formula, space group, system, method, remark, "SC transition temperature (r2SCAN, electron-doped, 0.05 e⁻/atom) [K]", superconducting Tc from an anisotropic r2SCAN calculation with 0.05 extra electrons/atom [K], r2SCAN λep at 0.05 e⁻/atom doping, logarithmic moment ω_log of the r2SCAN Eliashberg spectral function at a doping level of 0.05 e⁻/atom [meV]
WMoSe4, P-6m2, "carriers: electrons, per-atom: 0.05", DFT-r2SCAN, -, 10.4, 10.3, 1.11, 10.9
SnGeSe2, R3m, "carriers: electrons, per-atom: 0.05", DFT-r2SCAN, -, 8.6, 8.3, 1.04, 9.8
Mo₈BS₁₆Cl₃, "R32, no. 155", "carriers: electrons, per-atom: 0.05", DFT-r2SCAN, -, 28.2, 27.1, 2.50, 12.0
SrTiN2, P4/nmm, "carriers: electrons, per-atom: 0.05", DFT-r2SCAN, the doped crystal may be unstable, 0.3, 1.2, 0.34, 21.9
Ga₃SeS₂, "C2/m, no. 12", "carriers: electrons, per-atom: 0.05", DFT-r2SCAN, -, 8.0, 8.4, 1.02, 9.4
tin disulfide (SnS₂), "R-3m, no. 166", "carriers: electrons, per-atom: 0.05", DFT-r2SCAN, -, 0.1, 0.1, 0.31, 23.8
Mo8BS16Br3, R32, "carriers: electrons, per-atom: 0.05", DFT-r2SCAN, -, 22.2, 21.8, 2.04, 10.9
NbHgHS₂, "P-6m2, no. 187", "carriers: electrons, per-atom: 0.05", DFT-r2SCAN, -, 8.8, 12.9, 0.76, 19.2